First-principles data

compound; system; functional; remark; segregation energy from the sixth atomic layer to an adatom's place (negative if favourable) [eV]
2×2 adatom structure of clean Ge(111); neutral S atom on Ge's site, 1.66 nm² surface cell; HSE06-D3(BJ)//r2SCAN+rVV10; "r2SCAN+rVV10 missed its lab check; the dopant has lost some of that site's bonds"; -1.82